Simulation summary

Crystal, Case, Functional, Remark, Result
amorphous SiO₂ carrying 2.1 O-bound trimethylsilyl groups and 2.1 OH on each square nanometer, "etch step (*O)3Si(OH) + HF(g) → (*O)3SiF + H2O(g) (HF replacing OH), Si site with initial Si-O bond lengths of 1.60, 1.61, 1.62 and 1.65 Å, cleavage of the 1.62 Å bond, 1.45 nm² surface cell", HSE06-D3(BJ)//r2SCAN+rVV10, r2SCAN+rVV10 missed its lab check on barriers; one patch of a glass that a learned potential made; one site of one small amorphous model, activation barrier (from the adsorbed state) 1.19 eV; transition-state energy (relative to the separated reactants) 0.74 eV; reverse barrier (from the adsorbed products) 1.36 eV
slab of Si(111) whose top-layer atoms are each capped with one F, "etch step (*Si)3SiF + H2O(g) → (*Si)2SiF(OH) + *SiH (H2O breaking the Si-Si back bond), 1.15 nm² surface cell", HSE06-D3(BJ)//r2SCAN+rVV10 with a CCSD(T) cluster correction, r2SCAN+rVV10 missed its lab check on barriers, activation barrier (from the adsorbed state) 1.69 eV; transition-state energy (relative to the separated reactants) 1.50 eV; reverse barrier 1.74 eV; overall barrier (largest rise from any state to a later one) 1.69 eV